First-principles data

As_Ga near the Al₂O₃/In₀.₅Ga₀.₅As(001) heterointerface on the cation-terminated face, 0.6 Å into the In₀.₅Ga₀.₅As from interface 1, the upper cation-terminated (001) face of In₀.₅Ga₀.₅As against Al₂O₃, site bonded to 2 As + 2 O / hybrid DFT (HSE06) (remark: one site in one model; one charge is only metastable; this method missed its lab check) / vertical charge transition level above the In₀.₅Ga₀.₅As VBM (charge -2 → -1): 1.33 eV / reorganization energy in the final charge state, q = -2 → -1: 0.28 eV / ΔQ between the relaxed geometries of charge states -1 and -2: 4.7 amu^½ Å